First-principles data

Task: estimate the DFT (PBEsol) result for the point defect Ti_Zr in ZrNbAl4 (space group F-43m) (1 out of 4).
Answer: near-Fermi-level density of states (DOS, window half-width ≈ 0.4 eV) 0.447 states/eV per atom

Task: estimate the DFT (r2SCAN) result for the point defect Pd_Ir[0] in IrPt4Pd3 (space group C2/m) (32-atom supercell, elemental reference states).
Answer: formation energy E_f -0.42 eV

Task: estimate the r2SCAN+SOC result for the point defect Tl_In in Ir3InB (space group R-3m) (1 out of 7).
Answer: near-Fermi-level density of states (DOS, window half-width ≈ 0.4 eV) 0.427 states/eV per atom

Task: estimate the DFT (r2SCAN) result for the point defect Mg_Ga (site 1 of 3) in GaAlAsSb (space group Cm) (1 out of 9) (remark: doubtful).
Answer: substitution energy E_sub 0.01 eV

Task: estimate the DFT (PBEsol) result for the point defect Co_Ta in Ta2GaC MAX phase (1 out of 16).
Answer: near-Fermi-level density of states (DOS, window half-width ≈ 0.4 eV) 0.396 states/eV per atom

Q: What does DFT (PBEsol) give for the (100) surface of Nb5Au (space group Cmmm) (4.6-Å-thick slab)?
A: The surface formation energy is 2.26 J/m2.

Task: estimate the DFT-LDA result for the (010) surface of Mg2ZnTe3 (space group Cc) (6.7-Å-thick slab).
Answer: calculated direct gap Eg,dir 2.123 eV

Q: What does r2SCAN+D3(BJ)-ATM give for the (101) surface of AgBiOSe (space group P4/nmm) (7.3 Å film)?
A: The surface formation energy is 0.80 J/m2.

Task: estimate the DFT-LDA result for Al substituting for Si in Ti10Ge3Si3 (space group P-62m) (1 in 6).
Answer: near-Fermi-level density of states (DOS, window half-width ≈ 0.4 eV) 0.745 states/eV per atom

Q: What does MVS give for ScSb3Se4Te2 (space group Pm)?
A: The reciprocal of the direction-averaged inverse hole effective mass is 0.267 m₀.

Task: estimate the WC result for the point defect Y_Sr in Sr2OsO6 (space group P-3) (1 out of 6).
Answer: calculated widest DOS gap near the Fermi level EF 1.053 eV and calculated occupied-unoccupied gap 0.000 eV

Task: estimate the DFT (r2SCAN) result for the point defect V_Te[0] in ordered CdS0.75Te0.25 (space group P-4m2) (32-atom supercell).
Answer: mean outward relaxation of the nearest neighbours around the defect -0.413 Å and greatest distance moved by any host atom 0.749 Å

Q: What does DFT (PBEsol) give for the (11-20) surface of LiCaGaF6 (space group P312) (5.1 Å film)?
A: The E_vac − E_VBM is 8.39 eV.

Q: What does hybrid DFT (HSE06) give for Na5InO4 (space group Pmmn)?
A: The cell volume per atom is 15.3 Å³ per atom.

Q: What does DD-PBE0 give for RaSb2O6 (space group P-31m)?
A: The calculated widest DOS gap near the Fermi level EF is 5.931 eV and the calculated occupied-unoccupied gap is 5.931 eV.

Q: What does DFT (PBEsol) give for the point defect C_N in MgHN (space group Ama2) (1 out of 16)?
A: The net spin magnetisation per cell is 1 μ_B and the maximum spin magnetic moment on a single atom is 0.169 μ_B.